AgAsGa₂Se₂ (I-4m2), missing Se atom, in the growth that favours it most / r2SCAN+rVV10 with HSE06 band edges / defect formation energy at the valence band maximum (q = +2): 2.18 eV / defect formation energy at the valence band maximum (q = +1): 2.39 eV / defect formation energy at the valence band maximum (q = 0): 1.68 eV / defect formation energy at the valence band maximum (q = -1): 2.31 eV / defect formation energy at the valence band maximum (q = -2): 3.33 eV
Ba₂CoO₆Ru (C2/m), (110) surface, terminated by half a plane of Co, with Ba beneath / r2SCAN+U / displacement of surface cobalt atoms away from the middle of the slab: -0.59 angstrom